Calculated properties

Calculations on an Al atom (bonded to 4 O at 1.68 to 1.87 Å; 3.0 Å from the defect's centre; 1.9 Å into the amorphous Al2O3 from the interface) at an O vacancy with added S (charge +6; 0.9 Å into the amorphous InGaZnO4 from the interface) in a stack of amorphous Al2O3 on an amorphous InGaZnO4 substrate with r2SCAN ΔSCF on HSE06 geometries (remark: atoms' shifts narrowly missed their lab check; one small model of the interface; includes a wider rearrangement of the stack; an unsure alignment; atoms move off their sites; the frozen core made Al's shifts 12% off in test molecules) yield a core-level Al 2p binding-energy shift (relative to the mean line inside the amorphous Al2O3 without the defect) of 1.33 eV.
With r2SCAN+rVV10, we obtain for OH on the 2×1 reconstructed Si(100) surface terminated by one Br per dimer atom (0.85 intact molecules per nm²) (remark: not checked against measurements; a bond of the surface opens) an adsorption energy (negative if bound) of -2.58 eV.
With PBEsol, we obtain for As substituting for Si at the tetragonal MoSi2(110)/Ti-terminated TiN(111) coincidence interface (one solute per 0.71 nm² of interface, lattice-matched at 4:9 surface cells with a 0.1° twist, mismatch strain of 0.9% and 0.6% taken up by TiN) (remark: not checked against measurements; an idealized interface, with no sites tried inside the TiN) a segregation energy from a substitutional site in bulk MoSi2 (negative if bound) (most stable site) of -0.40 eV.
With r2SCAN ΔSCF on r2SCAN+rVV10 geometries, we obtain for an N atom (bonded to 2 N, and to Zr of the surface) of intact adsorbed benzotriazole on bare monoclinic ZrO2(-111) (coverage 0.75 per nm²) (remark: not checked against measurements; less sure, as electrons probably drifted into a level that the hole pulls down) a core-level N 1s binding-energy shift (relative to N bonded to 2 N in gaseous benzotriazole) of 0.70 eV and a final-state (screening) part of the N 1s shift (relative to N bonded to 2 N in gaseous benzotriazole) of -1.48 eV.
With RPBE on rescaled r2SCAN geometries, we obtain for a free-standing (100) nanofilm (thickness 2.2 nm) of tantalum nitride (TaN) [Fm-3m, cubic] (10-layer slab) (remark: not checked against measurements) an excess energy over the bulk crystal (0 K) of 0.003 eV/atom and an excess energy per nominal surface area (0 K) of 0.04 J/m².
With CCSD(T)//ωB97X-D3(BJ), we obtain for the gas-phase dissociative ionization e⁻ + HiPr-fmd → (CH3)2CHNHCHNC(CH3)2⁺ + H + 2 e⁻ (parent molecule: N,N'-diisopropylformamidine) a thermochemical threshold energy at 0 K of 8.93 eV.
Calculations on Al[N(CH3)2]3 adsorbed on Ni2Al3(10-11) terminated by a layer of Al atoms with detailed balance with unit sticking on r2SCAN+rVV10//rev-vdW-DF2 (remark: the same calculation in rev-vdW-DF2 missed its lab check on binding energies) yield a log10 of the desorption rate constant in s⁻¹ (200 °C) of -15.5, a log10 of the desorption rate constant in s⁻¹ (300 °C) of -9.5 and a log10 of the desorption rate constant in s⁻¹ (400 °C) of -5.3.
With r²SCAN, we obtain for Ru incorporated on the Ti sublattice in rutile O2Ti [P42/mnm, tetragonal] (spin magnetic moments of 1 and 0 μB in charge states -1 and -2, respectively) (remark: depends on the cell's size; the host also self-traps holes; such energies were too low in their lab check) a vertical emission energy if radiative (hole capture at charge -2) of 1.46 eV.